Simulation summary

compound & symmetry & system & method & remark & result \\
\hline
YBiSe & P4/nmm & - & HSE06 & doubtful: it includes the strain energy of another functional's geometry & ΔEf -1.39 eV per atom \\
Zr3Ti3Ge2Si & P31m & neutral germanium vacancy (V_Ge), 27-atom supercell, referenced to the pure elements & LDA & doubtful: it includes the strain energy of another functional's geometry & E_form 4.51 eV \\
H8CdCuO4Cl4 & P-1 & - & SOGGA11 & - & maximum atom-resolved spin moment 0.606 μ_B \\
thallium manganese trichloride(0 0 1) surface & Pnma & thickness t = 7.2 Å & HSE06 & - & maximum atom-resolved spin moment 4.587 μ_B \\
TiMoMn4 & F-43m & neutral titanium-on-molybdenum antisite defect (Ti_Mo), 24-atom supercell & HSE06 & - & density of states N(E) averaged over approximately EF ± 0.4 eV 0.828 states/eV per atom \\
Mo3Ru2Ni & P-6m2 & neutral nickel vacancy (V_Ni), 54-atom supercell & r2SCAN & - & density of states N(E) averaged over approximately EF ± 0.4 eV 0.849 states/eV per atom \\
Ba5Zn6 & P-6m2 & - & optB86b-vdW & doubtful: it includes the strain energy of another functional's geometry & ΔEf -0.19 eV per atom \\
Sc4HfAl2(0001) surface & R-3m & thickness t = 21.8 Å & r2SCAN & - & mean nearest-neighbour (NN) spacing 2.876 angstrom; vertical distance between the film's topmost and bottommost nuclei 20.64 angstrom; shortest interatomic distance d_min 2.807 angstrom \\
Cd6STe5 & P3m1 & neutral F interstitial, 36-atom cell, from the pure elements & r2SCAN+D4 & - & E_form -2.13 eV \\
Ag2ClBr & Fmm2 & (100) surface, 11.2 Å film & N12-SX & - & theoretical smallest direct gap 2.805 eV \\
MgNi2O4 & C2/m & neutral nickel vacancy (V_Ni) (site 2 of 3), 28-atom supercell & PBEsol+DMFT & - & maximum dynamically screened moment of a d shell in the paramagnetic state 1.740 μ_B; maximum short-time (τ = 0) d-shell moment 1.817 μ_B \\
ordered Sn0.25Ge0.75O2 & C2 & substitutional gallium on the germanium site (Ga_Ge) (site 2 of 2), on 1 of 6 sublattice sites & PBEsol & - & energy of substitution 2.21 eV \\